| Crystal | Space group | Case | Method | Remark | d$_{NN}$(Fe–N) at q = -2 [Å] | off-center displacement of Fe (charge state -2) [Å] |
|---|---|---|---|---|---|---|
| Si$_2$CN$_4$ (silicon carbodiimide nitride) | Aea2, no. 41 | $\mathrm{Fe_{C}}$ center | r²SCAN | this charge state isn't settled | 1.68 | 1.23 |